Calculations on the (10-10) LaScNiP2 surface (P63mc, No. 186) (d_slab = 6.9 Å) with DFT (r2SCAN) yield an average nearest-neighbor distance ⟨d_NN⟩ of 2.514 Å, a vertical distance between the film's topmost and bottommost nuclei of 5.308 Å and a separation of the closest pair of atoms of 2.226 Å.
With HSEsol, we obtain for a slab cut parallel to the (001) plane of CrAl12 (thickness ≈ 8 Å, Ga substituted for the outermost Al) a calculated energy band gap of 0.00 eV.
With PET-OMat-S (machine-learned potential), we obtain for a neutral Ca-on-Pt antisite (Ca_Pt) in Ca2PtNiN (P4/mmm, No. 123) (30-atom supercell, elemental reference states) a defect formation enthalpy ΔH_f of 2.18 eV.
Calculations on the (11-20) BaMg2Zn2Ge2 surface (R-3m, No. 166) (d_slab = 11.2 Å) with hybrid DFT (HSE06) yield a calculated energy band gap of 0.00 eV.
Calculations on a neutral vacant N site (Va_N) (site 1 of 4) in Sc2InN3 (Pmmm, No. 47) (24-atom supercell) with DFT (r2SCAN) yield an average outward relaxation of the first-neighbor shell around the defect of 0.050 Å and a largest displacement of a host atom of 0.131 Å.
With r²SCAN+SOC, we obtain for a Pb-for-Ga substitution (Pb_Ga) in Sc2ZnGa (P4/mmm, No. 123) (on 1 of 8 sublattice sites) an electronic DOS in a window of about ±0.4 eV centered on the Fermi energy of 0.571 states/eV per atom.
Calculations on the (100) Ba2VS4 surface (I4/mmm, No. 139) (d_slab = 11.5 Å) with hybrid DFT (HSE06) yield a work function Φ of 4.65 eV.
Calculations on a neutral P-on-As antisite (P_As) in B6P2AsSb3 (P3m1, No. 156) (48-atom supercell, elemental reference states) with DFT (LDA) (remark: doubtful: it includes the strain energy of another functional's geometry) yield a defect formation enthalpy ΔH_f of -0.47 eV.
Calculations on a 2D sheet of AgBSe2 (P-1, No. 2) (2 monolayers) with HSE06+D3 yield an average nearest-neighbor distance ⟨d_NN⟩ of 2.077 Å, a separation of the outermost nuclei along the surface normal of 9.298 Å and a mean layer spacing of 6.091 Å.
With vdW-DF3-opt2, we obtain for the (100) Ca2Pt2Pd2P3 surface (I-4m2, No. 119) (d_slab = 8.2 Å) a calculated energy band gap of 0.00 eV.
Calculations on the (100) Ni3Sn2Sb surface (Cmcm, No. 63) (d_slab = 17.7 Å) with DFT (PBEsol) yield a work function Φ of 4.60 eV.
With rVV10, we obtain for a 2D sheet of In3Ga3S2Te4 (Cm, No. 8) (3 monolayers) an electron effective mass m* of 0.25 m_0.